DFT results

Compound & Symmetry & System & Functional & Remark & Result \\
\hline
NaHgS & C2/m, No. 12 & - & r2SCAN & without LO-TO splitting & highest-frequency Γ mode without LO–TO splitting 334 cm⁻¹ \\
TiNb2WCo2 & I4mm, No. 107 & +3% biaxial strain in the (001) plane & SOGGA & - & DOS near EF (about ±0.4 eV) 1.173 states/eV per atom \\
Cs2Cu2ZrTe4 & C222, No. 21 & -0.75% biaxial strain in the (001) plane & MS1 & - & calculated band-gap energy 1.52 eV \\
Na2TlInI4 & Imma, No. 74 & - & r2SCAN & - & harmonic mean of the directional hole effective masses 1.327 m₀ \\